gas-phase reaction Mo(NtBu)2Br2 → Mo(NtBu)2Br + Br by PBE0-D3(BJ) -> R(Mo-Br_LG) in the reactant, LG = leaving group 2.436 angstrom, total WMBO to the leaving ligand 0.78, relaxed bond force constant k<sub>relaxed</sub> for the bond that dissociates 200 N/m, Bader charge of the leaving ligand in the reactant -0.52 e, electronic dissociation energy to frozen fragments 390 kJ/mol